Calculated properties

According to rev-vdW-DF2, the reaction SiH2I2* → SiH2I* + I* on Si-terminated PtSi(011) (axes b < a < c) precovered with 3.8 CH2CHCH2 per nm² (surface cell area 1.58 nm²) (remark: this method missed its lab check on clean surfaces' barriers; the barrier may be too high, as the path starts above the reactants' lowest state) has an intrinsic activation energy of the surface step, from the adsorbed reactant of 0.96 eV, a reverse activation barrier from the separately adsorbed products of 1.74 eV and a transition-state energy referenced to the vapour-phase reactant of 0.43 eV.
According to optB88-vdW//rev-vdW-DF2, CH2N_ads → CH2_ads + N_ads on silicon-terminated NiSi2(111) (remark: the same calculation in rev-vdW-DF2 missed its lab check) has an intrinsic activation energy of the surface step, from the adsorbed reactant of 1.59 eV.
At the r2SCAN+rVV10//rev-vdW-DF2 level, splitting of CH2CNC* into co-products CH2C* and CN* on the (111) face of nickel (remark: the same calculation in rev-vdW-DF2 missed its lab check) shows an intrinsic activation energy of the surface step, from the adsorbed reactant of 0.41 eV.
At the optB88-vdW//rev-vdW-DF2 level, the dissociation step *Ti(NH2)I → *TiI + *NH2 on the (100) facet of TiN terminated by both N and Ti (remark: the same calculation in rev-vdW-DF2 missed its lab check) shows an intrinsic activation energy of the surface step, from the adsorbed reactant of 1.95 eV.
According to rev-vdW-DF2, the decomposition of chemisorbed or physisorbed CH3CH to surface-bound CH3C and H on Co/Si-terminated CoSi(100) (remark: this method missed its lab check) has an intrinsic activation energy of the surface step, from the adsorbed reactant of 0.67 eV.
At the rev-vdW-DF2 level, the elementary step cyclo[C(CHCH3)CHCHCHCHCH]* → cyclo[C(CHCH2)CHCHCHCHCH]* + H* on the Mo(321) surface (remark: this method missed its lab check) shows an intrinsic activation energy of the surface step, from the adsorbed reactant of 0.36 eV.
According to r2SCAN+rVV10//rev-vdW-DF2, splitting of chemisorbed AlCl₂I into adsorbed AlClI and a chlorine adatom on Al-terminated Al₃Ta(110) (remark: the same calculation in rev-vdW-DF2 missed its lab check) has an intrinsic activation energy of the surface step, from the adsorbed reactant of 0.55 eV and a transition-state energy referenced to the vapour-phase reactant of -2.00 eV.
At the optB88-vdW//rev-vdW-DF2 level, AlH3* dissociation to AlH2* + H* at the (0001) surface of ruthenium (remark: the same calculation in rev-vdW-DF2 missed its lab check) shows an intrinsic activation energy of the surface step, from the adsorbed reactant of 0.10 eV and a transition-state energy referenced to the vapour-phase reactant of -3.44 eV.
At the rev-vdW-DF2 level, the reaction WOBr* → WO* + Br* on W(110) (remark: this method missed its lab check) shows an intrinsic activation energy of the surface step, from the adsorbed reactant of 0.54 eV.
According to optB88-vdW//rev-vdW-DF2, Si3H8(ads) → SiH3SiH2(ads) + SiH3(ads) on CoSi2(111) with Si termination (remark: the same calculation in rev-vdW-DF2 missed its lab check; an adsorbed state has a lower form, perhaps behind a barrier) has an intrinsic activation energy of the surface step, from the adsorbed reactant of 0.88 eV.
At the RPBE//rev-vdW-DF2 level, the decomposition of adsorbed HCO to adsorbed CO and adsorbed H on the nitrogen-terminated (10-11) face of ε-TaN (remark: the saddle has no imaginary mode on a rigid slab; the barrier may be too low, as DFT didn't follow the whole path) shows an intrinsic activation energy of the surface step, from the adsorbed reactant of 1.21 eV.
According to RPBE//rev-vdW-DF2, the dissociation of CH3C* into CH3* and C* on Mo/N-terminated β-Mo2N(001) has an intrinsic activation energy of the surface step, from the adsorbed reactant of 0.77 eV.
According to RPBE//rev-vdW-DF2, the elementary step CH3CH2CH* → CH3CH2C* + H* on Si-terminated MoSi2(10-11) (hexagonal phase) has an intrinsic activation energy of the surface step, from the adsorbed reactant of 0.97 eV.
At the RPBE//rev-vdW-DF2 level, the reaction Rh(CH2CHCHCH2)(Cp)* → Rh(CH2CHCCH2)(Cp)* + H* on Rh(211) shows an intrinsic activation energy of the surface step, from the adsorbed reactant of 1.17 eV and a transition-state energy referenced to the vapour-phase reactant of -0.08 eV.
At the optB88-vdW//rev-vdW-DF2 level, CCHCH2CHC* dissociation to CCHCHCHC* + H* at the (111) surface of iridium (remark: the same calculation in rev-vdW-DF2 missed its lab check) shows an intrinsic activation energy of the surface step, from the adsorbed reactant of 1.14 eV.
According to rev-vdW-DF2, the reaction cyclo[CH(SiI3)CHCHCHCH]* → (Cp)* + SiI3* on Si-terminated TiSi(210) (axes b < c < a) (remark: this method missed its lab check; close to its periodic image, so may depend on the cell's size) has an intrinsic activation energy of the surface step, from the adsorbed reactant of 0.56 eV and a transition-state energy referenced to the vapour-phase reactant of -1.63 eV.
At the optB88-vdW//rev-vdW-DF2 level, the reaction CH2CH* → CH2C* + H* on Co(0001) (remark: the same calculation in rev-vdW-DF2 missed its lab check) shows an intrinsic activation energy of the surface step, from the adsorbed reactant of 0.26 eV.
According to RPBE//rev-vdW-DF2, the reaction Hf(cyclo[CCHCHCHCH])* → Hf* + cyclo[CCHCHCHCH]* on Si-terminated HfSi(210) (axes b < c < a) has an intrinsic activation energy of the surface step, from the adsorbed reactant of 2.56 eV.
According to r2SCAN+rVV10//rev-vdW-DF2, SiCl(CH3)3* dissociation to Si(CH3)3* + Cl* at the (111) surface of copper (remark: the same calculation in rev-vdW-DF2 missed its lab check) has an intrinsic activation energy of the surface step, from the adsorbed reactant of 0.97 eV and a transition-state energy referenced to the vapour-phase reactant of 0.38 eV.
According to optB88-vdW//rev-vdW-DF2, the decomposition of chemisorbed or physisorbed AlFI to surface-bound AlF and I on Al/Ir-terminated IrAl(110) (remark: the same calculation in rev-vdW-DF2 missed its lab check; DFT didn't follow the whole path) has an intrinsic activation energy of the surface step, from the adsorbed reactant of 0.17 eV.
According to optB88-vdW//rev-vdW-DF2, SiClF* ⟶ SiCl* + F* at the Si-terminated (011) facet of RhSi (MnP structure type, lattice constants b < a < c) (remark: the same calculation in rev-vdW-DF2 missed its lab check) has an intrinsic activation energy of the surface step, from the adsorbed reactant of 0.45 eV.
At the r2SCAN+rVV10//rev-vdW-DF2 level, the PF(a) → F(a) + P(a) dissociation step on the Al/Rh-terminated RhAl(110) facet (remark: the same calculation in rev-vdW-DF2 missed its lab check; the path may rise further; only an estimate, as no saddle converged) shows an intrinsic activation energy of the surface step, from the adsorbed reactant of 0.21 eV.
According to r2SCAN+rVV10//rev-vdW-DF2, the decomposition of chemisorbed or physisorbed CH3O to surface-bound HCHO and H on Al/Co-terminated CoAl(110) (remark: the same calculation in rev-vdW-DF2 missed its lab check; the slab's lower magnetic state isn't used) has an intrinsic activation energy of the surface step, from the adsorbed reactant of 0.83 eV.
According to rev-vdW-DF2, the reaction CH2CO* → CH2C* + O* on Si-terminated IrSi(011) (axes b < a < c) (remark: this method missed its lab check) has an intrinsic activation energy of the surface step, from the adsorbed reactant of 1.50 eV and a transition-state energy referenced to the vapour-phase reactant of -0.57 eV.